DFT results

With rev-vdW-DF2, we obtain for NiIn4 in Pm-3m a formation enthalpy of 0.00 eV per atom. Calculations on Co3RuGeSi3 in R3 with DFT (r2SCAN) yield a formation enthalpy of -0.39 eV per atom.